| Compound | Case | Theory | Remark | Result |
|---|---|---|---|---|
| amorphous SiO₂ with 4.1 OH/nm² | reaction O-H* + RuCpEt(CO)2 → O-Ru(C5H5)(CO)2* + C2H6 (RuCpEt(CO)2 = dicarbonyl(cyclopentadienyl)(ethyl)ruthenium) at a full inhibitor layer of bis(dimethylamino)dimethylsilane (bound by SiMe2(NMe2)2 + H* → SiC4H12N* + C2H7N; 2.1 per nm²), supercell area 1.45 nm², p_gas = 10 Pa | transition-state theory on rev-vdW-DF2//r²SCAN+rVV10 | not checked against measurements; a structure isn't fully relaxed; from a constrained structure, not a true saddle; one patch of a glass that a learned potential made; the slab has a lower form; with estimated vibrations | log k (base 10, k in s⁻¹) for the surface reaction from the adsorbed state at 250 °C -22.3 |
| amorphous HfO₂ with 6.7 OH/nm² | reaction O-H* + Hf(NMe2)4 → O-Hf(NMe2)3* + HNMe2 (Hf(NMe2)4 = tetrakis(dimethylamido)hafnium) at a full inhibitor layer of 1,2-ethanedithiol (bound by ethanedithiol + OH* → C2H5S2* + H2O; 3.3 per nm²), supercell area 1.19 nm², p_gas = 10 Pa | transition-state theory on HSE06-D3(BJ)//r²SCAN+rVV10 | not checked against measurements; from a constrained structure, not a true saddle; one patch of a glass that a learned potential made; with estimated vibrations | log k (base 10, k in s⁻¹) for the surface reaction from the adsorbed state at 250 °C -4.9 |
| clean (110) surface of tungsten | reaction [C6H12BO2]* + MoCl5 → Cl* + [C6H12BO2]MoCl4* at a full inhibitor layer of pinacolborane (bound by HBpin → BC6H12O2* + ½ H2; 2.7 per nm²), supercell area 1.48 nm², p_gas = 10 Pa | transition-state theory on optB88-vdW//r²SCAN+rVV10 | not checked against measurements; each molecule is taken to wait as the bound ion; from a constrained structure, not a true saddle; the adsorbed precursor is ionized, so this holds only at about one per cell; the top may be a constrained point on the way into the layer; the top may be too high; with estimated vibrations | log k (base 10, k in s⁻¹) for the surface reaction from the adsorbed state at 400 °C -6.0 |